With r2SCAN, we obtain for Ca2Pd5Al2Sn [P4/mbm] a Sn 5p orbital occupancy per atom of 2.9 and a DOS-weighted average of E − EF over occupied Sn 5p states of -3.18 eV.
Calculations on epsilon-HfH2 with r2SCAN yield a C11 of 249 GPa, a C12 of 110 GPa, a C13 of 123 GPa, a C33 of 188 GPa, a C44 of 39.4 GPa and a C66 of 2.6 GPa.
Calculations on CsBaCuBr4 [P2_1/m] with r2SCAN+rVV10 yield a minimum copper–bromine bond distance d_min of 2.38 Å, a minimum barium–bromine bond distance d_min of 3.21 Å and a minimum cesium–bromine bond distance d_min of 3.53 Å.
Calculations on Nb3Ga2N [P4_132] with r2SCAN yield an imaginary part of the interband dielectric function at 0.5 eV of 94, an imaginary part of the interband dielectric function at 0.75 eV of 69, an imaginary part of the interband dielectric function at 1 eV of 44, an imaginary part of the interband dielectric function at 1.25 eV of 29, an imaginary part of the interband dielectric function at 1.5 eV of 29 and an imaginary part of the interband dielectric function at 2 eV of 25.
With r2SCAN+rVV10, we obtain for AgSc5Te8 [F-43m] an electron effective mass of 0.68 m₀.
With HSE06, we obtain for Ca2SnO2Se2 [C2/m] a theoretical minimum direct band gap of 2.52 eV, a bandgap calculated with spin–orbit coupling (SOC) of 2.37 eV and a theoretical direct band gap with SOC of 2.51 eV.
With r2SCAN, we obtain for VNiRhGa [I-4m2] a product of resistivity and electron mean free path along the least favourable axis of 29.8 ×10⁻¹⁶ Ω m² and a degree of spin polarization of the current of 63 %.
Calculations on AcCuIO6 [C2] with r2SCAN yield a θCW of 3.0 K.
Calculations on Ba2Mg5Zn12 [R-3m] with r2SCAN yield a density of states at the Fermi energy of 0.33 per eV per atom.
With r2SCAN, we obtain for CaFe4Si6 [I-42m] a formation energy per atom of -0.2 eV atom⁻¹.
Calculations on V(SO4)F3 [Pbcn] with r2SCAN+rVV10 yield an avg. Bader vol. (V) of 6.1 Å³, an avg. Bader vol. (S) of 3.8 Å³, an avg. Bader vol. (O) of 15.9 Å³ and an avg. Bader vol. (F) of 14.8 Å³.
Calculations on AgTaF6 [P-31c] with r2SCAN yield a C11 of 12.9 GPa, a C12 of 5.2 GPa, a C13 of 9.8 GPa, a C33 of 21.5 GPa, a C44 of 10.4 GPa and a C15 of -4.1 GPa.
Calculations on CaCo4O8 [C2/m] with r2SCAN+U yield a C46 of -9.7 GPa.
Calculations on Cu3SbSe4 [Pmn2_1] with r2SCAN yield a principal component of the electric field gradient at the antimony site of 1.01 ×10²¹ V/m², a Sb quadrupolar asymmetry parameter ηQ of 0.81, a Sb quadrupolar coupling constant CQ (absolute value) of 13.3 MHz and a position of the highest-frequency peak in the antimony NQR spectrum of 3.63 MHz.
With r2SCAN+U, we obtain for CaFe2(HPO4)(PO4)2 [P2_1/c] an energy above the convex hull of 0.0 meV/atom and a crystal density of 3.52 g cm⁻³.
With r2SCAN, we obtain for Ni2Pt3Au [P4/mmm] a Ni 3d orbital occupancy per atom of 8.7, a DOS-weighted average of E − EF over occupied Ni 3d states of -2.21 eV, a Pt 5d orbital occupancy per atom of 9.0, a DOS-weighted average of E − EF over occupied Pt 5d states of -3.36 eV, an Au 5d orbital occupancy per atom of 9.7 and a DOS-weighted average of E − EF over occupied Au 5d states of -4.42 eV.
Calculations on Cs3IBr2 [P-3m1] with r2SCAN+rVV10 yield a Br quadrupolar coupling constant CQ (absolute value) of 3.94 MHz and a position of the highest-frequency peak in the bromine NQR spectrum of 1.97 MHz.
With r2SCAN+U, we obtain for Ba2CaCuMn2F14 [C2/c] a mh* along b of 5.5 m₀.
With r2SCAN, we obtain for Sc4PdPt2Zn [R-3m] a Sc 3d orbital occupancy per atom of 1.9, a DOS-weighted average of E − EF over occupied Sc 3d states of -2.56 eV, a Pd 4d orbital occupancy per atom of 9.3, a DOS-weighted average of E − EF over occupied Pd 4d states of -3.66 eV, a Pt 5d orbital occupancy per atom of 9.0 and a DOS-weighted average of E − EF over occupied Pt 5d states of -3.89 eV.
With r2SCAN, we obtain for MgZn6Ga6 [P6/mmm] an imaginary part of the interband dielectric function at 3 eV of 8.7 and an imaginary part of the interband dielectric function at 5 eV of 1.6.
With r2SCAN+U, we obtain for Cs3WF7 [P4/mbm] a magnetic polarization J of 0.10 T.
With r2SCAN+rVV10, we obtain for Tl3GdBr6 [P2_1/c] a net magnetization of 0.7 μB per atom.
Calculations on SrYBO4 [P2_1/m] with r2SCAN yield an electron effective mass of 1.10 m₀.
Calculations on K2SiH5F [I4mm] with r2SCAN yield a F 2p orbital occupancy per atom of 5.7 and a F 2p-band center vs. VBM (occupied states) of -5.13 eV.